InGaZnO4 (amorphous, low density, 4.75 g/cm³), O atom (bonded to 1 In, 1 Ga and 2 Zn at 1.93 to 2.17 Å), pristine, quenched model 7 / r2SCAN with semicore states (remark: such values missed their lab check; a learned potential made the glass) / nuclear quadrupole coupling constant C_Q of ¹⁷O: 2.63 MHz